Computed values

crystal, symmetry, method, remark, energy relative to the composition-weighted average of CaGeTe₂ and CaSnTe₂ in their Pm forms [meV atom⁻¹]
Ca3SnGe2Te6, P1, AM05, doubtful: it includes the strain energy of another functional's geometry, 0.882